First-principles data

At the transition-state theory with Eckart tunneling on CCSD(T)//ωB97X-D3(BJ) level, the homogeneous gas reaction of MoO<sub>2</sub>I<sub>2</sub> with CO yielding MoOI<sub>2</sub> and CO<sub>2</sub> by transfer of an oxygen atom (remark: the same calculation in ωB97M-V missed its lab check on rates; needs a change of spin, so may be far slower; its basis overbinds saddles with such heavy atoms, so the barrier is probably too low) shows a log10 of the HPL rate coefficient (cm³ molecule⁻¹ s⁻¹) on the singlet PES at 100 °C of -32.3, a log10 of the HPL rate coefficient (cm³ molecule⁻¹ s⁻¹) on the singlet PES at 200 °C of -28.4, a log10 of the HPL rate coefficient (cm³ molecule⁻¹ s⁻¹) on the singlet PES at 300 °C of -25.8 and a log10 of the HPL rate coefficient (cm³ molecule⁻¹ s⁻¹) on the singlet PES at 400 °C of -24.0.
According to ωB97X-D3(BJ), gaseous IrH(PF3)3⁻ (doublet, anion of: hydridotris(trifluorophosphine)iridium) has an Ir–H distance of 1.605 Å, a distance from the iridium centre to a ligand phosphorus atom of 2.165 Å, a minimum bond angle θ(H–Ir–P) of 91 degrees, a widest H–Ir–P angle of 92 degrees and a bond angle ∠(P–Ir–P) of 120 degrees.
According to optB88-vdW//rev-vdW-DF2, an adlayer of Me-amd on Sc/Si-terminated ScSi(010) (axes c < a < b) (1.6 nm² cell, Me-amd: N,N'-dimethylacetamidinate) (remark: not checked against measurements; a forced packing, past saturation; the program warned about an electronic state; may be far too high, as forms that rebuild the surface were set aside) has a Ē_f per adsorbate (θ = 5.0 nm⁻², zero of energy: CH<sub>4</sub>(g), NH<sub>3</sub>(g), H<sub>2</sub>(g)) of 3.32 eV.
According to optB88-vdW//r²SCAN+rVV10, the reaction Ru(PhEt)(Et-chd) → Ru(PhEt)* + Et-chd (Ru(PhEt)(Et-chd) = (1-ethyl-1,4-cyclohexadiene)(ethylbenzene)ruthenium) at a full inhibitor layer of trimethoxy(propyl)silane (bound by Si(nPr)(OMe)3 + H* → SiC5H13O2* + CH4O; 2.8 per nm²) on amorphous SiO<sub>2</sub> surface bearing 4.1 OH groups per nm² (surface cell area 1.45 nm²) (remark: not checked against measurements; crowded by its periodic images; from a constrained structure, not a true saddle; one patch of a glass that a learned potential made; the slab has a lower form) has an E<sub>a</sub> from the adsorbed state of 6.01 eV.
According to DFT (PBEsol), Mo solute at the Σ3 (112)[1-10] STGB in fcc Rh (area per solute atom of 0.71 nm²) (remark: the same calculation in r2SCAN missed its lab check) has a lowest segregation energy, referenced to a substitutional site in bulk Rh (negative values favour segregation) of 0.05 eV.
According to HSE06 on r²SCAN+rVV10 geometries, anatase TiO<sub>2</sub> (112) (bulk I41/amd, free-standing slab, 6 cation layers) (2 F in place of one O, substitution density 1 per 29 Å² on each surface) (remark: not checked against measurements; the k-mesh can miss a band edge) has an ionisation energy I (mean of top and bottom faces) of 9.56 eV, an electron affinity averaged over both surfaces of 5.65 eV and a computed band gap (counting any surface states) of 3.91 eV.
At the r²SCAN-D4/SMD//B3LYP-D4 level, the aqueous-phase reaction between HF and Ti(NH<sub>2</sub>)<sub>3</sub>(NHTi(NH<sub>2</sub>)<sub>3</sub>) producing TiF(NH<sub>2</sub>)<sub>3</sub> and Ti(NH<sub>2</sub>)<sub>4</sub> (1 M undissociated species in pure water, implicit solvent only) (remark: checked against only a few measurements; the continuum hydrates HF too weakly) shows a ΔG<sub>rxn</sub> at 25 °C of -94.9 kJ mol⁻¹.
At the HSE06 hybrid DFT level, interstitial H near the interface of SiO2 on the polar faces of GaN (0.1 Å into the amorphous SiO2 from interface 2, the N face, (000-1), of GaN against SiO2, bonded to 1 N at charge +1, bonded to 1 Si at charge -1) (remark: one site in one model; the H stays a proton, with its electrons on the stack's own atoms; this method missed its lab check) shows a U_eff = E(q+1) + E(q−1) − 2E(q) at q = 0 of -1.29 eV.
According to r2SCAN meta-GGA, an O atom (bonded to 2 In and 2 Zn at 2.07 to 2.10 Å) in amorphous mixed oxide of indium, gallium and zinc in the atomic proportions 2:1:2 (pristine structure from quench run 2) (remark: such values missed their lab check; a learned potential made the glass) has a ¹⁷O quadrupolar coupling constant C_Q of -1.90 MHz and a quadrupolar asymmetry parameter η<sub>Q</sub> of 0.49.
According to rev-vdW-DF2, atomic Br adsorbed on bare CoSi2(111), ending in a Si-Co-Si trilayer (surface coverage 0.91 /nm²) (remark: not checked against measurements) has an E<sub>ads</sub> (negative for stable adsorption) of -2.90 eV and an adsorption energy relative to ½ Br<sub>2</sub> of -1.66 eV.
According to PBEsol (partly with r²SCAN force constants) + T-matrix and Boltzmann transport, Hf<sub>Si</sub> in 3C-silicon carbide (uncharged defects at 1E20/cm3, 300 K, relaxation-time approx.) (remark: the same calculation in r2SCAN missed its lab check; from a small supercell, whose images affect the defect strongly) has a ν at 50% cumulative κ<sub>L</sub> of 6.4 THz and a MFP at the 50% point of the phonon thermal conductivity accumulation function of 67 nm.
At the harmonic transition-state theory on optB88-vdW//rev-vdW-DF2 level, the Ta(NH<sub>3</sub>)F<sub>4</sub>*-to-Ta(NH<sub>2</sub>)(HF)F<sub>3</sub>* step on an ε-TaN(10-11) slab terminated by N atoms (remark: the same calculation in rev-vdW-DF2 missed its lab check on barriers; only an estimate, as no saddle converged) shows a log₁₀ of the forward rate constant k<sub>f</sub> (s⁻¹) at 200 °C of -9.7, a log₁₀ of the forward rate constant k<sub>f</sub> (s⁻¹) at 300 °C of -5.5, a log₁₀ of the forward rate constant k<sub>f</sub> (s⁻¹) at 400 °C of -2.6 and a common logarithm of the rate constant of the back reaction in s⁻¹ at 300 °C of 2.2.
According to PBE0-D3(BJ)//ωB97X-D3(BJ), the gas-phase ion-pair formation e⁻ + SnMe(NMe2) → SnMe⁺ + NMe2⁻ + e⁻ (remark: not checked against measurements) has a reaction threshold energy from thermochemistry at 0 K of 8.99 eV.
According to r²SCAN+rVV10, Zr(NMe2)4 adsorbed on bare NiSi(010), in the setting Pnma, whose b is the shortest axis (coverage 0.44 per nm², intact) (remark: partly dissociated, with a bond stretched by over 18%; the thin slab distorts; the surface is metastable, as it has a lower form) has a deformation energy of the surface of 0.25 eV, a deformation energy of the adsorbate of 3.29 eV, an adsorbate-slab interaction energy, excluding deformation energies of -7.42 eV and a nonlocal vdW term of the adsorption energy of -1.15 eV.
At the r²SCAN+rVV10 level, wurtzite Al<sub>0.75</sub>Sc<sub>0.25</sub>N with 16.7% Ga on the cation sublattice ((0001) film, in-plane biaxial strain 0%, a single quasi-random Al<sub>28</sub>Sc<sub>12</sub>Ga<sub>8</sub>N<sub>48</sub> configuration) shows a mass density ρ of 3.833 g/cm^3, an effective polar phonon wavenumber perpendicular to c of 607 cm-1 and an effective frequency of polar phonons polarised along c of 512 cm-1.
At the r²SCAN-D4//ωB97X-D3(BJ) level, the electron-impact fragmentation of MoOClBr gas into the cation MoOBr⁺ and the atomic anion Cl⁻ (remark: not checked against measurements) shows a reaction threshold energy from thermochemistry at 0 K of 9.13 eV.
At the PBE0-D3(BJ) level, the gas-phase reaction Sc(SH)3 → Sc(SH)2 + SH (remark: not checked against measurements) shows an enthalpy of bond dissociation at 298 K of 380.6 kJ mol⁻¹ and a reaction entropy ΔS<sub>r</sub> (298 K, 1 bar) of 154 J/(mol K).
According to r²SCAN+rVV10, the reaction Zr(NMe2)4 → Zr(NMe2)3* + NMe2* (Zr(NMe2)4 = tetrakis(dimethylamido)zirconium) at a full inhibitor layer of acetylacetone (enol) (bound by Hacac → C5H7O2* + ½ H2; 2.7 per nm²) on clean (110) surface of tungsten (surface cell area 1.48 nm²) (remark: not checked against measurements; the inhibitors move aside, over an unknown barrier) has a final-state energy with products adsorbed, relative to reactants at infinite separation of 1.08 eV.
According to RPBE//rev-vdW-DF2, the reaction TaCp(CO)4* → Ta(CO)4* + (Cp)* on Si-terminated TaSi2(10-12) (remark: the surface itself rearranges; DFT didn't follow the whole path; the reactant is unbound in this method, so this means little) has an activation energy (E<sub>a</sub>) relative to the adsorbed reactant state of 0.99 eV.
According to PBE0-D3(BJ)//ωB97X-D3(BJ), the process e⁻ + SnF<sub>3</sub>(NH<sub>2</sub>) → SnF<sub>3</sub>⁻ + NH<sub>2</sub> (DEA, gas phase) (remark: not checked against measurements) has a reaction threshold energy from thermochemistry at 0 K of -1.04 eV.
At the HSE06 hybrid DFT level, N<sub>O</sub> in monoclinic hafnium oxide (O sublattice position coordinated by 3 Hf atoms, mean separation 2.08 Å, total spin magnetization 1 μB (charge state +4), 0 μB (charge state +3), metastable state of the +4 defect) (remark: it has rearranged away from the named sites; one charge is never the lowest (negative U); such barriers missed their lab check, and real ones can be far lower) shows a classical electron-capture energy barrier from the crossing of the configuration-coordinate curves, initial charge +4 of 2.32 eV and a Marcus barrier for conduction-band electron capture by the +4 charge state of 1.82 eV.
At the LC-ωPBE-D3(BJ)/SMD//B3LYP-D4 level, the reaction CH<sub>3</sub>C(O)OOH + GeH(OH)<sub>3</sub> → CH<sub>3</sub>COOH + Ge(OH)<sub>4</sub> in aqueous solution (1 M undissociated species in pure water, implicit solvent only) (remark: checked against only a few measurements) shows a ΔG<sub>rxn</sub> at 25 °C of -378.9 kJ mol⁻¹.
According to LAK on r²SCAN geometries, an In atom (neighbours O at 2.10, 2.16, 2.17, 2.18, 2.28 and 2.32 Å; nearest metal Zn at 3.10 Å; 3.83 Å from the defect) at interstitial H (charge +1; as a hydroxyl; nearest metals In at 2.5 Å, In at 2.6 Å, In at 2.9 Å, In at 3.2 Å and Zn at 3.2 Å) in amorphous In-Zn oxide (In:Zn = 1:1) (remark: such values missed their lab check, which had only other elements; a learned potential made the glass; includes a lasting rearrangement of the glass) has a ¹¹⁵In NQCC (C_Q) of 56 MHz and a quadrupolar asymmetry parameter η<sub>Q</sub> of 0.37.
At the optB88-vdW//rev-vdW-DF2 level, the reaction Ti(CH3CH(CH2)CH3)(N(CH3)2)2Cl* → Ti(CH3C(CH2)CH3)(N(CH3)2)2Cl* + H* on Al-terminated Al3Ti(110) (remark: the same calculation in rev-vdW-DF2 missed its lab check; further bonds break past the saddle) shows an activation energy (E<sub>a</sub>) relative to the adsorbed reactant state of 1.10 eV.
At the r²SCAN+rVV10 level, single Mo atom on free-standing monolayer 1H-WSe<sub>2</sub> with one Se of the top layer substituted by O (remark: this method missed its lab check; a lower state that displaces an atom of the sheet isn't counted) shows an E<sub>ads</sub> at the most favorable site, referenced to the isolated atom, positive for binding of 1.67 eV, an energy at the most stable site relative to bulk Mo of 4.32 eV and a ΔE<sub>min</sub> (ref. adatom on pristine sheet) of -0.95 eV.
According to r²SCAN-D4//PBE0-D3(BJ), the gas-phase reaction InCl2(OtBu) → InCl2(OH) + Me2C=CH2 (remark: not checked against measurements) has a H<sub>TS</sub> − H<sub>reactants</sub> at 298 K, single step of 205.0 kJ mol⁻¹.
At the r²SCAN-D4//ωB97X-D3(BJ) level, electron-impact ion-pair formation from gas-phase AlCl(NH₂)₂ yielding AlCl(NH₂)⁺ and NH₂⁻ (remark: not checked against measurements) shows a reaction threshold energy from thermochemistry at 0 K of 11.21 eV.
At the r2SCAN meta-GGA level, NiAl (CsCl prototype), Σ3 (112)[1-10] symmetric tilt GB, N interstitial (area per solute atom of 0.80 nm²) (remark: not checked against measurements) shows an energy of the solute at its most stable segregation site minus that at an interstitial site in bulk NiAl of -0.69 eV.
According to r2SCAN meta-GGA, Bi-doped Pbcn Hf<sub>0.5</sub>Zr<sub>0.5</sub>O<sub>2</sub> (12.5 cat.% Bi) with compensating O vacancies on 3.12% of O sites (stress-free, Hf<sub>14</sub>Zr<sub>14</sub>Bi<sub>4</sub>O<sub>62</sub> SQS supercell, one configuration) (remark: not checked against measurements) has an energy relative to the polar orthorhombic Pca2_1 phase of 23.3 meV per formula unit.
According to r2SCAN meta-GGA, Zr substituting for Ga at the I2 intrinsic stacking fault on (0001) in hexagonal gallium nitride [P6<sub>3</sub>mc] (charge state +1) (remark: not checked against measurements) has a dopant segregation energy at the site closest to the fault plane, taken from the side of the polar fault with the lower dopant energy, negative values meaning segregation is favored of 0.235 eV and a minimum segregation energy over sites near the planar fault, for the side of the polar fault on which the defect has the lower energy, negative if bound to the fault of 0.009 eV.
According to rev-vdW-DF2, Zr on Hf's site in free-standing monolayer 1T-HfS2 (remark: not checked against measurements) has a formation energy when neutral (from hcp Zr and hcp Hf) of 0.02 eV.
According to r²SCAN+rVV10, 3-atom manganese cluster on the (111) surface of copper (lowest-energy flat-lying configuration) has a closest Mn···Mn contact within the cluster of 2.74 Å, a nearest-neighbor distance to a surface Cu atom of 2.46 Å, a net Bader charge of the cluster of 1.26 e, a Hirshfeld net spin population N↑ − N↓ of the cluster of 4.6 Bohr magnetons and an adhesion energy relative to the free cluster frozen in its supported geometry (positive = bound) of 6.51 eV.